Relaxed structures from a DFT study of the reaction AsH2C(CH3)3(g) → AsH2* + C(CH3)3* (dissociative adsorption; AsH2 goes to the As atom and C(CH3)3 to the Al atom) at two bonded surface atoms (bare Al and bare As) on clean AlAs(110)

They can include metastable forms and reference structures, such as a clean host or a free molecule. Learned potentials proposed many of the starting structures, and made any amorphous part.

A slab (Al30As31C4H23), relaxed in r2SCAN+rVV10 with the first 24 atoms held:
88
Lattice="12.0183 0 0 0 11.331 0 0 0 27.5" pbc="T T F"
H 0 0.912 6
H 4.006 0.912 6
H 8.012 0.912 6
H 2.003 3.366 6.041
H 6.009 3.366 6.041
H 10.015 3.366 6.041
H 0 6.578 6
H 4.006 6.578 6
H 8.012 6.578 6
H 2.003 9.031 6.041
H 6.009 9.031 6.041
H 10.015 9.031 6.041
Al 0 0 7.29
Al 4.006 0 7.29
Al 8.012 0 7.29
As 2.003 4.249 7.29
As 6.009 4.249 7.29
As 10.015 4.249 7.29
Al 0 5.665 7.29
Al 4.006 5.665 7.29
Al 8.012 5.665 7.29
As 2.003 9.915 7.29
As 6.009 9.915 7.29
As 10.015 9.915 7.29
As -0.001 1.349 9.315
As 8.013 1.348 9.315
As 4.006 1.35 9.314
Al 2.002 2.765 9.27
Al 6.01 2.764 9.268
Al 10.015 2.764 9.269
As 0.001 7.013 9.318
As 4.006 7.006 9.322
As 8.012 7.014 9.316
Al 2.007 8.424 9.265
Al 6.005 8.424 9.266
Al 10.016 8.425 9.266
As 2.002 4.16 11.301
As 6.01 4.163 11.294
As 10.016 4.163 11.299
Al 0.003 5.591 11.294
Al 4.006 5.587 11.307
Al 8.011 5.591 11.292
As 2.003 9.822 11.294
As 6.008 9.821 11.298
As 10.015 9.816 11.3
Al 8.013 11.248 11.284
Al 12.016 11.248 11.283
Al 4.005 11.253 11.283
As 0.002 1.363 13.278
As 4.005 1.374 13.277
As 8.008 1.369 13.276
As 0.006 7.022 13.309
As 4.006 7.003 13.308
As 8.009 7.026 13.303
Al 2.002 2.795 13.379
Al 6.004 2.799 13.37
Al 10.016 2.782 13.368
Al 2.021 8.439 13.362
Al 5.993 8.439 13.369
Al 10.018 8.44 13.376
Al 8.006 5.16 14.841
Al 4.011 10.864 14.824
Al 8.031 10.862 14.827
Al 12.01 10.853 14.829
Al 0.008 5.156 14.853
Al 3.995 5.355 15.115
As 1.998 3.989 15.508
As 6.008 4.004 15.493
As 10.012 4 15.508
As 2.005 9.697 15.49
As 6.022 9.706 15.493
As 10.017 9.679 15.512
As 3.832 6.755 17.272
H 4.236 8.201 17.254
H 2.412 6.902 17.746
H 6.586 5.641 17.906
H 4.668 4.042 18.33
H 6.514 7.315 18.49
C 6.235 6.283 18.716
C 4.732 6.134 18.934
C 4.348 4.676 19.159
H 3.271 4.556 19.29
H 6.759 5.984 19.629
H 4.517 8.063 19.927
H 4.839 4.314 20.068
C 4.265 7.013 20.089
H 3.188 6.936 20.248
H 4.764 6.687 21.008

A slab (Al30As31C4H23), relaxed in r2SCAN+rVV10 with the first 24 atoms held:
88
Lattice="12.0183 0 0 0 11.331 0 0 0 27.5" pbc="T T F"
H 0 0.912 6
H 4.006 0.912 6
H 8.012 0.912 6
H 2.003 3.366 6.041
H 6.009 3.366 6.041
H 10.015 3.366 6.041
H 0 6.578 6
H 4.006 6.578 6
H 8.012 6.578 6
H 2.003 9.031 6.041
H 6.009 9.031 6.041
H 10.015 9.031 6.041
Al 0 0 7.29
Al 4.006 0 7.29
Al 8.012 0 7.29
As 2.003 4.249 7.29
As 6.009 4.249 7.29
As 10.015 4.249 7.29
Al 0 5.665 7.29
Al 4.006 5.665 7.29
Al 8.012 5.665 7.29
As 2.003 9.915 7.29
As 6.009 9.915 7.29
As 10.015 9.915 7.29
As -0.001 1.348 9.315
As 4.006 1.35 9.314
As 8.013 1.348 9.315
Al 2.002 2.764 9.268
Al 6.01 2.765 9.269
Al 10.015 2.764 9.268
As 0.001 7.014 9.317
As 4.006 7.006 9.322
As 8.012 7.014 9.317
Al 2.007 8.424 9.266
Al 6.005 8.424 9.265
Al 10.016 8.425 9.266
As 2.002 4.163 11.295
As 6.01 4.161 11.298
As 10.014 4.163 11.299
Al 0 5.591 11.292
Al 4.006 5.587 11.306
Al 8.01 5.591 11.294
As 2.004 9.821 11.298
As 6.009 9.822 11.295
As 10.017 9.816 11.3
Al 0 11.248 11.284
Al 8.015 11.247 11.282
Al 4.006 11.253 11.284
As 0.004 1.37 13.276
As 4.007 1.376 13.277
As 8.011 1.361 13.277
As 0.003 7.026 13.304
As 4.006 7.003 13.307
As 8.006 7.022 13.308
Al 2.007 2.801 13.372
Al 6.012 2.793 13.374
Al 10.015 2.782 13.368
Al 2.019 8.439 13.369
Al 5.991 8.44 13.363
Al 10.013 8.44 13.376
Al 0.008 5.164 14.846
Al 8.008 5.155 14.848
Al 3.999 10.865 14.823
Al 8.016 10.853 14.829
Al 11.998 10.862 14.827
Al 4.02 5.353 15.112
As 2.006 4.005 15.497
As 6.018 3.985 15.501
As 10.02 4 15.507
As 1.99 9.707 15.491
As 6.002 9.697 15.491
As 10.01 9.679 15.512
As 4.215 6.722 17.277
H 3.65 8.113 17.353
H 5.646 7.016 17.629
H 1.632 5.372 18.111
H 3.681 3.888 18.244
H 1.644 6.991 18.839
C 2.024 5.971 18.935
H 5.152 4.455 19.048
C 3.549 5.935 18.98
C 4.061 4.501 19.064
H 1.631 5.552 19.866
H 3.721 4.055 20.005
C 4.077 6.777 20.136
H 3.739 7.813 20.071
H 5.167 6.77 20.177
H 3.703 6.361 21.078

A slab (Al30As31C4H23), relaxed in r2SCAN+rVV10 with the first 24 atoms held:
88
Lattice="12.0183 0 0 0 11.331 0 0 0 27.5" pbc="T T F"
H 0 0.912 6
H 4.006 0.912 6
H 8.012 0.912 6
H 2.003 3.366 6.041
H 6.009 3.366 6.041
H 10.015 3.366 6.041
H 0 6.578 6
H 4.006 6.578 6
H 8.012 6.578 6
H 2.003 9.031 6.041
H 6.009 9.031 6.041
H 10.015 9.031 6.041
Al 0 0 7.29
Al 4.006 0 7.29
Al 8.012 0 7.29
As 2.003 4.249 7.29
As 6.009 4.249 7.29
As 10.015 4.249 7.29
Al 0 5.665 7.29
Al 4.006 5.665 7.29
Al 8.012 5.665 7.29
As 2.003 9.915 7.29
As 6.009 9.915 7.29
As 10.015 9.915 7.29
As -0.001 1.348 9.315
As 4.006 1.35 9.314
As 8.013 1.348 9.315
Al 2.002 2.764 9.268
Al 6.01 2.765 9.27
Al 10.015 2.764 9.268
As 0.001 7.014 9.317
As 4.007 7.006 9.322
As 8.012 7.013 9.318
Al 2.008 8.424 9.266
Al 6.006 8.424 9.265
Al 10.016 8.425 9.266
As 2.002 4.162 11.294
As 6.01 4.159 11.3
As 10.014 4.162 11.299
Al 0.001 5.59 11.292
Al 4.007 5.587 11.305
Al 8.01 5.59 11.294
As 2.005 9.821 11.298
As 6.01 9.822 11.295
As 10.017 9.816 11.3
Al 0 11.248 11.284
Al 8.015 11.247 11.283
Al 4.007 11.253 11.284
As 0.005 1.369 13.277
As 4.007 1.373 13.279
As 8.011 1.361 13.278
As 0.004 7.025 13.304
As 4.007 7.003 13.306
As 8.007 7.021 13.308
Al 2.008 2.8 13.371
Al 6.012 2.793 13.377
Al 10.016 2.781 13.369
Al 2.019 8.439 13.369
Al 5.992 8.439 13.362
Al 10.013 8.44 13.376
Al 0.009 5.163 14.845
Al 4 10.862 14.824
Al 8.018 10.852 14.829
Al 11.999 10.861 14.828
Al 8.008 5.155 14.851
Al 4.021 5.355 15.112
As 2.008 4.005 15.494
As 6.017 3.987 15.504
As 10.021 4 15.508
As 1.99 9.704 15.494
As 6.005 9.695 15.49
As 10.011 9.678 15.512
As 4.201 6.744 17.269
H 3.701 8.16 17.296
H 5.629 6.978 17.676
H 1.534 5.528 17.993
H 3.513 3.962 18.279
H 1.575 7.161 18.687
C 1.905 6.129 18.825
C 3.422 6.031 18.955
C 3.87 4.581 19.104
H 4.958 4.494 19.151
H 1.442 5.746 19.741
H 3.46 4.173 20.033
H 3.631 7.929 20.004
C 3.924 6.883 20.114
H 5.009 6.836 20.213
H 3.486 6.511 21.046

A slab (Al30As31C4H23), relaxed in r2SCAN+rVV10 with the first 24 atoms held:
88
Lattice="12.0183 0 0 0 11.331 0 0 0 27.5" pbc="T T F"
H 0 0.912 6
H 4.006 0.912 6
H 8.012 0.912 6
H 2.003 3.366 6.041
H 6.009 3.366 6.041
H 10.015 3.366 6.041
H 0 6.578 6
H 4.006 6.578 6
H 8.012 6.578 6
H 2.003 9.031 6.041
H 6.009 9.031 6.041
H 10.015 9.031 6.041
Al 0 0 7.29
Al 4.006 0 7.29
Al 8.012 0 7.29
As 2.003 4.249 7.29
As 6.009 4.249 7.29
As 10.015 4.249 7.29
Al 0 5.665 7.29
Al 4.006 5.665 7.29
Al 8.012 5.665 7.29
As 2.003 9.915 7.29
As 6.009 9.915 7.29
As 10.015 9.915 7.29
Al 2.009 2.752 9.238
As 0.001 1.341 9.311
As 4.013 1.342 9.321
As 8.006 1.344 9.32
Al 6.01 2.773 9.276
Al 10.013 2.759 9.269
As 0 7.03 9.305
As 4.012 6.997 9.347
As 8.006 7.01 9.318
Al 2.021 8.422 9.269
Al 6.001 8.423 9.267
Al 10.002 8.422 9.262
As 2.016 4.22 11.209
Al 12.005 11.191 11.245
As 6.02 4.187 11.3
As 10.016 4.188 11.287
Al 8.016 5.623 11.32
Al 12.011 5.618 11.281
As 2.011 9.791 11.315
As 6.004 9.777 11.322
As 9.991 9.799 11.298
Al 4.018 11.22 11.28
Al 7.995 11.237 11.29
Al 4.031 5.624 11.384
Al 1.989 2.698 13.103
As 11.991 1.347 13.172
As 4.032 1.371 13.25
As 8 1.389 13.254
Al 10.008 2.784 13.328
As 0.008 7.06 13.301
Al 6.005 2.837 13.373
As 8.026 7.031 13.361
Al 2.064 8.446 13.427
Al 5.974 8.409 13.427
Al 10.024 8.501 13.426
As 3.99 6.917 13.489
Al 11.82 5.199 14.796
Al 4.06 10.873 14.82
Al 8.072 10.905 14.832
Al 7.947 5.144 14.889
Al 0.081 11.059 14.952
As 1.928 4.062 15.134
As 6.011 3.929 15.544
As 9.952 3.941 15.526
As 6.071 9.744 15.493
As 2.043 9.761 15.502
As 10.09 9.791 15.534
Al 4.075 5.447 15.563
As 1.257 2.181 16.557
H 2.665 1.807 16.978
H 1.88 7.244 16.963
H 4.282 8.195 17.216
C 3.699 6.103 17.428
H 1.572 5.608 17.583
H 5.636 7.126 17.582
C 2.233 6.477 17.659
H 0.972 2.962 17.826
C 4.574 7.306 17.778
H 3.494 4.036 18.153
H 5.117 4.7 18.349
C 4.054 4.95 18.377
H 2.108 6.883 18.673
H 4.477 7.545 18.847
H 3.808 5.237 19.409

A slab (Al30As31C4H23), relaxed in r2SCAN+rVV10 with the first 24 atoms held:
88
Lattice="12.0183 0 0 0 11.331 0 0 0 27.5" pbc="T T F"
H 0 0.912 6
H 4.006 0.912 6
H 8.012 0.912 6
H 2.003 3.366 6.041
H 6.009 3.366 6.041
H 10.015 3.366 6.041
H 0 6.578 6
H 4.006 6.578 6
H 8.012 6.578 6
H 2.003 9.031 6.041
H 6.009 9.031 6.041
H 10.015 9.031 6.041
Al 0 0 7.29
Al 4.006 0 7.29
Al 8.012 0 7.29
As 2.003 4.249 7.29
As 6.009 4.249 7.29
As 10.015 4.249 7.29
Al 0 5.665 7.29
Al 4.006 5.665 7.29
Al 8.012 5.665 7.29
As 2.003 9.915 7.29
As 6.009 9.915 7.29
As 10.015 9.915 7.29
As 0 1.348 9.315
As 4.007 1.35 9.314
As 8.013 1.348 9.315
Al 2.003 2.765 9.27
Al 6.01 2.764 9.267
Al 10.016 2.764 9.268
As 0.001 7.013 9.318
As 4.006 7.006 9.322
As 8.012 7.014 9.316
Al 2.007 8.424 9.265
Al 6.005 8.424 9.266
Al 10.016 8.425 9.266
As 2.003 4.16 11.301
As 6.011 4.162 11.294
As 10.017 4.162 11.299
Al 0.003 5.59 11.294
Al 4.007 5.587 11.307
Al 8.012 5.591 11.291
As 2.004 9.822 11.294
As 6.009 9.821 11.298
As 10.016 9.816 11.3
Al -0.001 11.248 11.283
Al 8.014 11.248 11.284
Al 4.006 11.253 11.283
As 0.003 1.362 13.278
As 4.006 1.373 13.278
As 8.009 1.369 13.276
As 0.007 7.022 13.308
As 4.007 7.004 13.307
As 8.01 7.027 13.303
Al 2.003 2.795 13.38
Al 6.005 2.799 13.369
Al 10.017 2.781 13.369
Al 2.021 8.439 13.362
Al 5.994 8.44 13.369
Al 10.019 8.44 13.376
Al 8.01 5.161 14.839
Al 4.012 10.863 14.824
Al 8.032 10.861 14.827
Al 12.012 10.853 14.829
Al 0.01 5.156 14.851
Al 3.999 5.356 15.114
As 2.001 3.989 15.507
As 6.011 4.005 15.49
As 10.015 4.001 15.507
As 2.006 9.696 15.49
As 6.022 9.704 15.493
As 10.019 9.678 15.512
As 3.832 6.749 17.277
H 4.21 8.201 17.265
H 2.412 6.868 17.759
H 6.615 5.706 17.888
H 4.749 4.045 18.311
H 6.503 7.367 18.502
C 6.251 6.325 18.71
C 4.752 6.134 18.93
C 4.407 4.664 19.142
H 3.332 4.512 19.266
H 6.787 6.022 19.615
H 4.478 8.047 19.94
H 4.901 4.309 20.052
C 4.264 6.987 20.095
H 3.191 6.871 20.261
H 4.78 6.672 21.008

A slab (Al30As31C4H23), relaxed in r2SCAN+rVV10 with the first 24 atoms held:
88
Lattice="12.0183 0 0 0 11.331 0 0 0 27.5" pbc="T T F"
H 0 0.912 6
H 4.006 0.912 6
H 8.012 0.912 6
H 2.003 3.366 6.041
H 6.009 3.366 6.041
H 10.015 3.366 6.041
H 0 6.578 6
H 4.006 6.578 6
H 8.012 6.578 6
H 2.003 9.031 6.041
H 6.009 9.031 6.041
H 10.015 9.031 6.041
Al 0 0 7.29
Al 4.006 0 7.29
Al 8.012 0 7.29
As 2.003 4.249 7.29
As 6.009 4.249 7.29
As 10.015 4.249 7.29
Al 0 5.665 7.29
Al 4.006 5.665 7.29
Al 8.012 5.665 7.29
As 2.003 9.915 7.29
As 6.009 9.915 7.29
As 10.015 9.915 7.29
As -0.001 1.348 9.315
As 8.013 1.348 9.315
As 4.006 1.35 9.314
Al 2.003 2.765 9.269
Al 6.01 2.764 9.268
Al 10.015 2.764 9.268
As 0 7.013 9.317
As 4.006 7.006 9.323
As 8.011 7.013 9.317
Al 2.007 8.424 9.265
Al 6.005 8.424 9.266
Al 10.015 8.425 9.266
As 2.003 4.16 11.299
As 6.011 4.163 11.295
As 10.017 4.162 11.299
Al 0.003 5.591 11.293
Al 4.006 5.587 11.307
Al 8.012 5.591 11.292
As 2.003 9.822 11.295
As 6.008 9.821 11.297
As 10.014 9.816 11.3
Al 8.012 11.248 11.284
Al 12.015 11.247 11.282
Al 4.006 11.253 11.283
As 0.001 1.36 13.278
As 4.005 1.374 13.277
As 8.008 1.368 13.277
As 0.006 7.023 13.307
As 4.006 7.005 13.309
As 8.008 7.027 13.304
Al 1.999 2.792 13.374
Al 6.005 2.799 13.371
Al 10.015 2.781 13.368
Al 2.02 8.441 13.364
Al 5.994 8.441 13.369
Al 10.017 8.441 13.376
Al 0.003 5.156 14.847
Al 8.003 5.163 14.844
Al 4.015 10.865 14.825
Al 8.032 10.862 14.829
Al 12.015 10.852 14.831
Al 3.991 5.354 15.112
As 1.993 3.987 15.499
As 6.003 4.005 15.495
As 10.009 4.001 15.506
As 2.01 9.696 15.492
As 6.023 9.704 15.494
As 10.02 9.679 15.512
As 3.791 6.706 17.295
H 4.363 8.092 17.411
H 2.36 7.006 17.639
H 6.343 5.293 18.144
H 4.242 3.857 18.22
H 6.351 6.91 18.879
C 4.428 5.888 18.994
C 5.953 5.897 18.965
H 2.798 4.439 19.06
C 3.89 4.462 19.057
H 6.329 5.468 19.899
H 4.239 3.991 19.981
H 4.258 7.755 20.105
H 2.813 6.734 20.187
C 3.903 6.724 20.155
H 4.263 6.293 21.095

A slab (Al30As31C4H23), relaxed in r2SCAN+rVV10 with the first 24 atoms held:
88
Lattice="12.0183 0 0 0 11.331 0 0 0 27.5" pbc="T T F"
H 0 0.912 6
H 4.006 0.912 6
H 8.012 0.912 6
H 2.003 3.366 6.041
H 6.009 3.366 6.041
H 10.015 3.366 6.041
H 0 6.578 6
H 4.006 6.578 6
H 8.012 6.578 6
H 2.003 9.031 6.041
H 6.009 9.031 6.041
H 10.015 9.031 6.041
Al 0 0 7.29
Al 4.006 0 7.29
Al 8.012 0 7.29
As 2.003 4.249 7.29
As 6.009 4.249 7.29
As 10.015 4.249 7.29
Al 0 5.665 7.29
Al 4.006 5.665 7.29
Al 8.012 5.665 7.29
As 2.003 9.915 7.29
As 6.009 9.915 7.29
As 10.015 9.915 7.29
As 0 1.348 9.315
As 4.007 1.35 9.314
As 8.013 1.348 9.315
Al 2.003 2.764 9.268
Al 6.01 2.764 9.269
Al 10.016 2.764 9.268
As 0.001 7.013 9.317
As 4.007 7.006 9.322
As 8.012 7.013 9.317
Al 2.008 8.424 9.266
Al 6.006 8.424 9.265
Al 10.016 8.425 9.266
As 2.002 4.162 11.295
As 6.01 4.16 11.299
As 10.015 4.162 11.299
Al 0.001 5.591 11.292
Al 4.007 5.587 11.306
Al 8.01 5.59 11.293
As 2.005 9.821 11.298
As 6.01 9.822 11.295
As 10.017 9.816 11.3
Al 0.001 11.248 11.284
Al 8.016 11.247 11.282
Al 4.007 11.253 11.284
As 0.005 1.369 13.277
As 4.008 1.374 13.278
As 8.012 1.36 13.278
As 0.005 7.025 13.304
As 4.007 7.004 13.306
As 8.008 7.022 13.307
Al 2.009 2.8 13.372
Al 6.013 2.792 13.375
Al 10.016 2.781 13.369
Al 2.02 8.44 13.369
Al 5.993 8.44 13.363
Al 10.014 8.44 13.376
Al 0.01 5.163 14.846
Al 8.009 5.156 14.848
Al 4 10.863 14.824
Al 8.018 10.851 14.831
Al 12 10.861 14.828
Al 4.021 5.355 15.111
As 2.009 4.005 15.496
As 6.019 3.987 15.501
As 10.022 4 15.508
As 1.991 9.704 15.493
As 6.004 9.694 15.493
As 10.012 9.678 15.512
As 4.212 6.724 17.279
H 3.667 8.123 17.352
H 5.641 6.998 17.653
H 1.597 5.42 18.069
H 3.62 3.9 18.234
H 1.624 7.036 18.803
C 1.985 6.01 18.901
C 3.508 5.947 18.971
H 5.084 4.441 19.067
C 3.994 4.505 19.063
H 1.569 5.593 19.824
H 3.627 4.063 19.994
C 4.033 6.779 20.136
H 3.721 7.823 20.061
H 5.122 6.747 20.198
H 3.63 6.376 21.071
